First-principles data

Crystal	Symmetry	System	Method	Energy relative to the Pm ordering with 40% unlike pairs [meV/atom]
SnPb3SeSTe2	No. 6	Pm atomic arrangement with 20% mixed pairs	hybrid DFT (HSE06)	-0.720